Compound  Space group  Functional  Result
TaPt3  Pmmn  r2SCAN  Ta 5d PDOS per atom integrated over occupied states 3.8; occupied Ta 5d band centre relative to E_F -3.66 eV; Pt 5d PDOS per atom integrated over occupied states 8.9; occupied Pt 5d band centre relative to E_F -3.89 eV
tetragonal CaAg2Sn2  I4/mmm, no. 139  r2SCAN  Ag 4d PDOS per atom integrated over occupied states 9.8; occupied Ag 4d band centre relative to E_F -5.00 eV; Sn 5s PDOS per atom integrated over occupied states 1.6; occupied Sn 5s band centre relative to E_F -7.54 eV; Sn 5p PDOS per atom integrated over occupied states 3.4; occupied Sn 5p band centre relative to E_F -2.50 eV
RbBaVF6  P3m1  r2SCAN+U  Rb 4p PDOS per atom integrated over occupied states 6.0; rubidium 4p band centre (filled states only, valence band top at zero) -9.64 eV; Ba 5p PDOS per atom integrated over occupied states 6.0; barium 5p band centre (filled states only, valence band top at zero) -11.93 eV; V 3d PDOS per atom integrated over occupied states 2.9; vanadium 3d band centre (filled states only, valence band top at zero) -2.39 eV
C2H8CdN4O8Re2S2  P-1  r2SCAN+rVV10  S 3p PDOS per atom integrated over occupied states 4.5; sulfur 3p band centre (filled states only, valence band top at zero) -1.70 eV
triclinic C9H5N  P-1, no. 2  r2SCAN+rVV10  C 2p PDOS per atom integrated over occupied states 2.8; carbon 2p band centre (filled states only, valence band top at zero) -4.29 eV; H 1s PDOS per atom integrated over occupied states 0.7; hydrogen 1s band centre (filled states only, valence band top at zero) -5.98 eV; N 2p PDOS per atom integrated over occupied states 3.6; nitrogen 2p band centre (filled states only, valence band top at zero) -3.25 eV
orthorhombic zirconium molybdate phosphate  Pbcn, no. 60  r2SCAN  Zr 4d PDOS per atom integrated over occupied states 1.7; zirconium 4d band centre (filled states only, valence band top at zero) -3.60 eV; Mo 4d PDOS per atom integrated over occupied states 3.4; molybdenum 4d band centre (filled states only, valence band top at zero) -4.11 eV; P 3p PDOS per atom integrated over occupied states 1.0; phosphorus 3p band centre (filled states only, valence band top at zero) -4.86 eV
triclinic C13H11BrN2O  P-1, no. 2  r2SCAN+rVV10  N 2p PDOS per atom integrated over occupied states 3.5; nitrogen 2p band centre (filled states only, valence band top at zero) -3.83 eV; Br 4p PDOS per atom integrated over occupied states 5.0; bromine 4p band centre (filled states only, valence band top at zero) -2.57 eV
monoclinic Pd5Te2  C2/c, no. 15  r2SCAN  Pd 4d PDOS per atom integrated over occupied states 9.3; occupied Pd 4d band centre relative to E_F -2.76 eV; Te 5s PDOS per atom integrated over occupied states 1.7; occupied Te 5s band centre relative to E_F -12.43 eV; Te 5p PDOS per atom integrated over occupied states 3.9; occupied Te 5p band centre relative to E_F -4.79 eV
triclinic C12H12FNO3  P-1, no. 2  r2SCAN+rVV10  C 2p PDOS per atom integrated over occupied states 2.7; carbon 2p band centre (filled states only, valence band top at zero) -5.33 eV; H 1s PDOS per atom integrated over occupied states 0.7; hydrogen 1s band centre (filled states only, valence band top at zero) -5.81 eV; O 2p PDOS per atom integrated over occupied states 4.5; oxygen 2p band centre (filled states only, valence band top at zero) -3.85 eV
orthorhombic FrYbCdTe3  Cmcm, no. 63  r2SCAN+rVV10  Yb 5d PDOS per atom integrated over occupied states 2.0; Yb 4f PDOS per atom integrated over occupied states 13.5; occupied Yb 4f band centre relative to E_F -1.20 eV; Cd 4d PDOS per atom integrated over occupied states 10; occupied Cd 4d band centre relative to E_F -8.35 eV; Te 5s PDOS per atom integrated over occupied states 1.7
monoclinic titanium niobium oxide  Cm, no. 8  r2SCAN  Ti 3d PDOS per atom integrated over occupied states 1.9; titanium 3d band centre (filled states only, valence band top at zero) -3.02 eV; Nb 4d PDOS per atom integrated over occupied states 2.5; niobium 4d band centre (filled states only, valence band top at zero) -3.83 eV; O 2p PDOS per atom integrated over occupied states 4.8; oxygen 2p band centre (filled states only, valence band top at zero) -2.45 eV
tetragonal Nb5Rh4Pt  P4/mmm, no. 123  r2SCAN  Nb 4d PDOS per atom integrated over occupied states 4.1; occupied Nb 4d band centre relative to E_F -2.46 eV; Rh 4d PDOS per atom integrated over occupied states 8.2; occupied Rh 4d band centre relative to E_F -2.98 eV; Pt 5d PDOS per atom integrated over occupied states 8.8; occupied Pt 5d band centre relative to E_F -4.11 eV
orthorhombic Ba2CrN3  Cmce, no. 64  r2SCAN  Ba 5p PDOS per atom integrated over occupied states 5.9; occupied Ba 5p band centre relative to E_F -13.77 eV; Cr 3d PDOS per atom integrated over occupied states 4.3; occupied Cr 3d band centre relative to E_F -4.37 eV; N 2p PDOS per atom integrated over occupied states 4.3; occupied N 2p band centre relative to E_F -3.76 eV
Gd3In5  Cmcm  r2SCAN  Gd 5d PDOS per atom integrated over occupied states 2.2; occupied Gd 5d band centre relative to E_F -1.78 eV; Gd 4f PDOS per atom integrated over occupied states 7.0; occupied Gd 4f band centre relative to E_F -5.63 eV; In 5s PDOS per atom integrated over occupied states 1.1; occupied In 5s band centre relative to E_F -5.46 eV
tetragonal CaNi4Si4  I4/m, no. 87  r2SCAN  Ni 3d PDOS per atom integrated over occupied states 9.0; occupied Ni 3d band centre relative to E_F -2.84 eV; Si 3p PDOS per atom integrated over occupied states 3.1; occupied Si 3p band centre relative to E_F -4.82 eV
orthorhombic Sr2SnSbSe5  Cmc21, no. 36  r2SCAN+rVV10  Sn 5s PDOS per atom integrated over occupied states 1.5; occupied Sn 5s band centre relative to E_F -8.06 eV; Sn 5p PDOS per atom integrated over occupied states 2.1; Sb 5s PDOS per atom integrated over occupied states 1.9; occupied Sb 5s band centre relative to E_F -9.31 eV; Sb 5p PDOS per atom integrated over occupied states 2.5